Simulation summary

LaO4Y (space group Cm), temperature: 600 by Boltzmann equation in the hybrid HSE06 -> orientationally averaged κ_ph at T = 600 K from the BTE with HSE06 force constants 3.61 W/m·K, lattice contribution to the thermal conductivity at 600 K, minimized over direction (Boltzmann equation, HSE06 hybrid functional) 3.00 W/m·K, HSE06 Boltzmann-transport lattice thermal conductivity anisotropy (highest/lowest direction) at 600 K 1.34, phonon ⟨Γ/ω⟩ at 600 K (HSE06, BTE) 5.73 %, wave-like tunneling fraction of κ_L at 600 K from the Boltzmann transport equation with HSE06 10.56 %